Computed values

- reaction hfac* → CHC(CF3)O* + CF3CO* on Ir(111), hfac: hexafluoroacetylacetonate: harmonic transition-state theory on RPBE//rev-vdW-DF2 lg(k$_{fwd}$/s⁻¹) at 200 °C 12.4, lg(k$_{fwd}$/s⁻¹) at 300 °C 12.6, lg(k$_{fwd}$/s⁻¹) at 400 °C 12.7, log10 of the reverse rate constant in s⁻¹ at 300 °C, per site at unit coverages 2.6
- dissociation of cyclo[C(CH$_{2}$CH$_{3}$)(SiCl$_{2}$)CHCHCHCH]* into cyclo[C(CH$_{2}$CH$_{3}$)(SiCl)CHCHCHCH]* and Cl* on the Ru/Si-terminated (110) slab of CsCl-type RuSi: harmonic transition-state theory on optB88-vdW//rev-vdW-DF2 (remark: the same calculation in rev-vdW-DF2 missed its lab check on barriers) lg(k$_{fwd}$/s⁻¹) at 200 °C 6.0, lg(k$_{fwd}$/s⁻¹) at 300 °C 7.2, lg(k$_{fwd}$/s⁻¹) at 400 °C 8.0, log10 of the reverse rate constant in s⁻¹ at 300 °C, per site at unit coverages 9.7